Compound  Space group  Method  Result
Zr2Ni2Cu2InAl  P-4m2  r2SCAN meta-GGA  occupation n_5s per In atom 1.2; indium 5s band centre (filled states only, Fermi level at zero) -6.65 eV; occupation n_5p per In atom 2.7; indium 5p band centre (filled states only, Fermi level at zero) -3.05 eV; occupation n_3p per Al atom 2.7; aluminum 3p band centre (filled states only, Fermi level at zero) -3.07 eV
CdH2Cl2  C2/m  r²SCAN+rVV10  electron effective mass along a 0.47 mₑ; me*[010] 0.48 mₑ; me* along c 1.6 mₑ
Li2MnN2  P-3m1  r²SCAN shifted to the HSE06 gap  long-wavelength refractive index 2.98; electronic part of the relative permittivity (εel) 8.86; 589 nm refractive index 3.53; long-wavelength refractive-index anisotropy 0.527; birefringence at 589 nm 0.961; absorption threshold for vertical transitions at α = 1 μm⁻¹ 2.32 eV
SrWF5  C2/c  HSE06 hybrid DFT  calculated smallest direct band-gap energy Eg,dir 3.19 eV
CrF4  C2/c  r²SCAN+U+rVV10  mh* (∥ a) 22 mₑ; effective mass of holes in the b direction 36 mₑ
Sr5Sn2Bi2  Cmce  r²SCAN+rVV10  calculated Eg 0.0 eV
montebrasite (LiAl(PO4)(OH))  -  r2SCAN meta-GGA  single-crystal elastic constant C24 8.9 GPa; single-crystal elastic constant C25 0.0 GPa; single-crystal elastic constant C26 -4.0 GPa; single-crystal elastic constant C34 0.7 GPa; single-crystal elastic constant C35 -2.6 GPa; single-crystal elastic constant C36 7.3 GPa
CsTlTiSe3  C2/m  r²SCAN+rVV10  Vzz(Cs) 2.38 ×10²¹ V/m²; EFG asymmetry parameter η at the Cs site 0.77; Cs NQCC (absolute value) 0.198 MHz; highest nuclear quadrupole resonance frequency of cesium 0.040 MHz; Vzz(Tl) 14.8 ×10²¹ V/m²; EFG asymmetry parameter η at the Tl site 0.56
Cu2Ru3O8  C2/m  r2SCAN meta-GGA  d ln μ/d ln V of the magnetic moment μ 1.49; bulk modulus (K) 144 GPa
ScVP  P4/nmm  r2SCAN meta-GGA  V NQCC (absolute value) 1.95 MHz; highest nuclear quadrupole resonance frequency of vanadium 0.418 MHz; Vzz(P) 0.16 ×10²¹ V/m²; EFG asymmetry parameter η at the P site 0.00
ScInO  R-3m  r2SCAN meta-GGA  Vzz(Sc) 2.68 ×10²¹ V/m²; EFG asymmetry parameter η at the Sc site 0.00; Sc NQCC (absolute value) 14.3 MHz; highest nuclear quadrupole resonance frequency of scandium 3.06 MHz; Vzz(In) -16.6 ×10²¹ V/m²; EFG asymmetry parameter η at the In site 0.00
LaAg2GeSi  I4mm  r2SCAN meta-GGA  spectral position of the reflectivity minimum 650 nm; dip reflectance 43 %
CaPtInSn  C2/m  r2SCAN meta-GGA  density of states at the Fermi level 0.29 per eV per atom
Cs2MoBrCl6  P-1  HSE06 hybrid DFT  calculated Eg 1.2 eV
CsRu(PO4)2  P-3  HSE06 hybrid DFT  calculated Eg 2.0 eV
Co2AlGe  P4/mmm  r2SCAN meta-GGA  L* value 71; a* -2; b* coordinate in CIELAB colour space -3; metric chroma C*ab 4